Pd(111) on HfO2(101) (tetragonal zirconia structure); r²SCAN+rVV10; equilibrium interface separation d_eq: 2.03 Å
film of Ir(001) on tetragonal zirconia-structured HfO2(101); r²SCAN+rVV10; equilibrium interface separation d_eq: 1.38 Å
film of Pd(111) on MgF2(110); r²SCAN+rVV10; equilibrium interface separation d_eq: 2.18 Å
film of V(110) on polar orthorhombic hafnia-structured ZrO2(210); r²SCAN+rVV10; equilibrium interface separation d_eq: 1.32 Å